{"formula": "O solute at an interstitial site of the Σ27 (1 -4 1)/(-11 -4 5) asymmetric boundary in fcc Cu, 35.4°", "case": "position 65 in the MLIP stability order of 91 sites (most stable = 1), coverage of 1.23 solute atoms per nm²", "xc": "DFT-r2SCAN", "remark": "not checked against measurements", "segregation energy from its most stable site in bulk Cu (negative if bound) [eV]": -0.54}